First-principles data

## Sc4TiSb5 (I4/mmm)
r2SCAN+D3(BJ)-ATM+SOC results
density of states within about 0.2 eV of the Fermi level: 0.380 states/eV per atom

## ZnBr2 (zinc dibromide) (P42/nmc, No. 137), gallium atom occupying a zinc lattice site, substituted fraction x = 1/8
rVV10 results
remark: doubtful
net spin moment of the cell: 0.109 μB
largest spin moment on one atom: 0.031 μB

## Heusler Co2MnGa (Fm-3m, No. 225), chromium atom occupying a manganese lattice site, substituted fraction x = 1/8
r2SCAN results
substitution energy: 0.69 eV

## SrCa2Au3 (P4/mmm), (110) surface, 5.1 Å film
HISS results
remark: doubtful: it includes the strain energy of another functional's geometry
surface energy: 0.54 J/m²

## WRh2 (Fmmm, No. 69)
HISS+SOC results
calculated band gap: 0.00 eV

## Hf2VC3 (P-3m1), (10-10) surface, 5.5 Å film
HSE06 results
density of states within about 0.2 eV of the Fermi level: 0.149 states/eV per atom

## YAl(110) (Pm-3m, No. 221), t_film = 5.0 Å
r2SCAN+rVV10 results
surface energy: 1.24 J/m²

## CdCN2 (cadmium carbodiimide) (R-3m, No. 166), (11-20) facet, t_film = 12.3 Å
GAM results
ionization energy: 4.88 eV

## Ag4Al5 (C2/m, No. 12), lead atom occupying a silver lattice site (next to 5 Ag and 7 Al), substituted fraction x = 1/12
LDA results
remark: doubtful: it includes the strain energy of another functional's geometry
substitution energy: 1.23 eV

## Ta2Sn3Se10 (P-1, No. 2), neutral vacancy on the tantalum sublattice, cell size N_atoms = 30
HSE06+D3(BJ) results
density of states within about 0.4 eV of the Fermi level: 0.209 states/eV per atom

## VHf4TaC6 (P1, No. 1), neutral vacancy on the hafnium sublattice (site 2 of 4), cell size N_atoms = 36
vdW-DF results
density of states within about 0.4 eV of the Fermi level: 0.263 states/eV per atom

## Mg2Cd3ZnTe6 (Cm), neutral Mg vacancy (site 2 of 2), 36-atom cell
r2SCAN results
mean outward shift of the defect site's first shell of neighbours: -0.159 Å
largest shift of a host atom: 0.261 Å

## PtAg5 (P4/mmm), (110) surface, 6.0 Å film
rev-vdW-DF2 results
work function: 4.80 eV

## Na2TlNbO4 (I-42m, No. 121)
r2SCAN results
calculated widest gap near the Fermi level: 3.872 eV
calculated gap between filled and empty levels: 3.872 eV

## RuPdAs(110) (F-43m, No. 216), t_film = 6.1 Å
HSEsol+SOC results
remark: doubtful: it includes the strain energy of another functional's geometry
surface energy: 1.66 J/m²

## Ru3Co2Ni2 (R-3m)
r2SCAN results
lattice constant a: 2.604 Å
lattice constant c: 43.86 Å
density: 10.42 g/cm³
mean distance to the nearest neighbour: 2.553 Å
shortest distance between two atoms: 2.472 Å